Calculated properties

- alpha-Al2O3 (space group R-3c), N on O's site next to interstitial H, charge -1, spin 1/2, about C1 symmetry, nucleus: Al with 6 O at 1.88 to 1.97 Å and 1 H at 1.93 Å, 1.93 Å from the atom with the most spin: HSE06 (remark: this charge is never the stable one; the isotropic part lacks core polarization) smallest-magnitude principal component of A(²⁷Al) -19.5 MHz, intermediate-magnitude principal value of the ²⁷Al hyperfine tensor -29.5 MHz, largest-magnitude principal component of A(²⁷Al) -29.5 MHz
- wurtzite AlN (space group P63mc), Ge on N's site, charge +2, spin 3/2, about C3v symmetry, nucleus: Al with 4 N at 1.86 to 2.11 Å, 1 Ge at 2.44 Å and 3 Al at 2.61 Å, 2.44 Å from the atom with the most spin: HSE06 (remark: the isotropic part lacks core polarization) smallest-magnitude principal component of A(²⁷Al) -8.50 MHz, intermediate-magnitude principal value of the ²⁷Al hyperfine tensor -17.5 MHz, largest-magnitude principal component of A(²⁷Al) -17.5 MHz